DFT results

Crystal & Symmetry & System & Theory & Remark & Result \\
\hline
amorphous In2O3 & - & O atom (bonded to 3 In; 2.77 Å from the defect) at interstitial H (charge -1; as H on metal; nearest metals In at 1.9 Å, In at 2.0 Å, In at 2.8 Å, In at 3.0 Å and In at 3.3 Å) & HSE06 on r²SCAN geometries & such values missed their lab check; a learned potential made the glass; usually not the lowest form at this charge & ¹⁷O quadrupole coupling C_Q (eQV_zz/h) 4.80 MHz \\
ordered Sc0.125Al0.875N & Cm & interstitial Pt, ordered alloy & r²SCAN with HSE06 band edges & a lower state may be missing; not converged with the cell's size & 0–0 transition energy for electron capture starting from charge state +1 3.81 eV; reorganization energy for electron capture by the q = +1 defect 0.83 eV; ⟨ħω⟩ (e⁻ capture, initial q = +1) 68 meV; classical barrier height Eb for radiationless electron capture at defect charge +1 2.68 eV; spectral width of the emission at T = 300 K (e⁻ capture, initial q = +1) 0.60 eV \\